1. sphalerite-type cadmium(II) selenide, (001) in-plane biaxial strain of -1%: bond-order (force field) energy relative to the unstrained cell 1.267 meV/atom, mean in-plane stress, positive in tension -0.713 GPa